Calculated properties

CsRbCrO3 [Cmce] / DFT (r2SCAN) / calculated gap between filled and empty bands at the mesh's k-points, which can be wider than the band gap (0 if under 0.1 eV) 1.31 eV
Cu2InGaSe4 [Aem2] / AM05 (remark: doubtful: it includes the strain energy of another functional's geometry) / energy relative to the I-4 order 30.04 meV/atom
Sr2TiHfO6 [P4/mmm] / MS2 (remark: doubtful: it includes the strain energy of another functional's geometry) / formation energy -3.44 eV/atom
HfSnO4 [P4/mmm] / DFT (r2SCAN) (remark: doubtful: it includes the strain energy of another functional's geometry) / formation energy -2.70 eV/atom